First-principles data

We ran PBE+D3(BJ) on a Sb atom occupying a Si lattice site (Sb$_{Si}$) (site 1 of 2) in trigonal SnSiC$_{2}$ in P3m1 (1 of 8 replaced) (remark: doubtful: it includes the strain energy of another functional's geometry) and found that its energy of substitution is 2.84 eV. When Ga substituting for Si in diamond cubic Si in Fd-3m (1 in 32) is calculated with GGA-PBE, the energy of substitution is 0.65 eV.